Simulation summary

At the transition-state theory on r2SCAN+rVV10 level, one HCl molecule in amorphous phase of SiO2 (at one cell's bottleneck, in a ring of 9 Si and 9 O atoms, centred 2.05 Å from the nearest atom of the undisturbed glass, closest contact H to O 1.70 Å) (remark: not checked against measurements; a learned potential made the glass; uncertain by an order of magnitude or more; a real film may be far more permeable) shows a log_10 of the 200 °C dilute-gas permeability through that cell, expressed in mol s⁻¹ m⁻¹ Pa⁻¹ of -29.4, a log_10 of the 400 °C dilute-gas permeability through that cell, expressed in mol s⁻¹ m⁻¹ Pa⁻¹ of -25.3 and a log_10 of the 900 °C dilute-gas permeability through that cell, expressed in mol s⁻¹ m⁻¹ Pa⁻¹ of -20.9.